Calculated properties

Within DFT-LDA, Sn5Si3 (Amm2) is found to have an energy of formation of 0.13 eV per atom. Within HSE06 hybrid DFT, Li6OTe2 (P-3m1) (remark: doubtful: it includes the strain energy of another functional's geometry) is found to have an energy of formation of -1.35 eV per atom. Within r2SCAN+D3(BJ), K5CuSb2 (R-3m) is found to have an energy of formation of -0.49 eV per atom. Within r2SCAN meta-GGA, BeSiSb2 (I-42d) is found to have an energy of formation of 0.03 eV per atom. HfAgSn2 (P4/mmm) was studied in PET-OMAD-S (machine-learned potential), where its energy of formation equals -0.19 eV per atom. Within DFT (PBEsol), pyrite-type palladium diarsenide is found to have an energy of formation of -0.36 eV per atom. Within WC, BeCd3S4 (P-43m) (remark: doubtful: it includes the strain energy of another functional's geometry) is found to have an energy of formation of -0.71 eV per atom. Mn2AlSi (P4/mmm) was studied in RPA@PBEsol (remark: doubtful: it includes the strain energy of another functional's geometry), where its energy of formation equals -0.24 eV per atom. SrZrSi2O7 (C2) was studied in SevenNet-l3i5 (machine-learned potential), where its energy of formation equals -3.04 eV per atom. MgIrCuAl (F-43m) was studied in MACE-MPA-0 (machine-learned potential), where its energy of formation equals -0.44 eV per atom. Within r2SCAN+rVV10, Rh2CuAl (P4mm) is found to have an energy of formation of -0.34 eV per atom. Within DFT (PBEsol), InGa2PSb2 (Cm) is found to have an energy of formation of -0.14 eV per atom. Within rVV10, HfSn3S3Se5 (P3m1) is found to have an energy of formation of -0.63 eV per atom. Within DFT (PBEsol), Sn2PbSi5 (Cm) is found to have an energy of formation of 0.20 eV per atom. Within PET-OMat-S (machine-learned potential), Cd7Sn3 (C2/m) is found to have an energy of formation of 0.04 eV per atom. Within r2SCAN meta-GGA, In4AsBi3 (R3m) is found to have an energy of formation of -0.12 eV per atom.